Calculated properties

| Crystal | Space group | Case | Functional | Workfunction [eV] |
|---|---|---|---|---|
| cubic PdAl2 | Fm-3m | (1 1 0) face, film thickness 18.7 Å | LDA | 4.66 |
| trigonal Rh2Au3Zn4 | P-3m1 | (11-20) face, film thickness 8.6 Å | r2SCAN | 4.77 |